Calculated properties

## cesium thallium mercury selenide CsTlHg2Se4 [I222, no. 23], (010)-oriented surface
DFT-r2SCAN results
valence band maximum below the vacuum level: 5.90 eV

## CdAl4P4Se [Cm, no. 8], (010)-oriented surface
DFT-r2SCAN results
valence band maximum below the vacuum level: 5.85 eV

## Ag2CdSiTe4 [I-42m, no. 121], (001)-oriented surface
DFT-r2SCAN results
valence band maximum below the vacuum level: 5.10 eV

## lithium zinc fluoride Li2ZnF4 [Imma, no. 74], (101)-oriented surface
DFT-r2SCAN results
valence band maximum below the vacuum level: 6.69 eV

## zinc-blende BePo [F-43m], (110) surface
DFT-r2SCAN results
valence band maximum below the vacuum level: 4.91 eV

## magnesium zirconium oxide Mg2Zr5O12 [P-1, no. 2], (111)-oriented surface
r2SCAN+rVV10 results
valence band maximum below the vacuum level: 6.86 eV

## Sr3SbBO3 [P63/mmc, no. 194], (11-28)-oriented surface
r2SCAN+rVV10 results
valence band maximum below the vacuum level: 3.30 eV

## lead hafnium sulfide PbHfS3 [Pnma, no. 62], (001)-oriented surface
DFT-r2SCAN results
valence band maximum below the vacuum level: 5.86 eV

## LiSmMo2O8 (lithium samarium molybdate) [P2/c, no. 13], (100)-oriented surface
DFT-r2SCAN results
remark: 4f levels left out
valence band maximum below the vacuum level: 7.54 eV

## Hg3TiS2F6 [P-3m1, no. 164], (01-11)-oriented surface
r2SCAN+U+rVV10 results
valence band maximum below the vacuum level: 6.97 eV

## spinel nickel germanate, (100)-oriented surface
r2SCAN+U+rVV10 results
valence band maximum below the vacuum level: 6.97 eV

## BaGa2O4 [P21/m], (010) surface
DFT-r2SCAN results
valence band maximum below the vacuum level: 4.60 eV